{"formula": "zincblende gallium phosphide", "sg": "F4̄3m", "case": "interstitial O atom, charge-neutral", "xc": "HSE06", "nearest-neighbor O–P distance [Å]": 1.57, "nearest-neighbor O–Ga distance [Å]": 1.84, "d(O–Ga) for the 2nd closest Ga atom [Å]": 2.73, "d(O–P) for the 2nd closest P atom [Å]": 3.00, "O–P distance (3rd nearest P atom) [Å]": 3.07}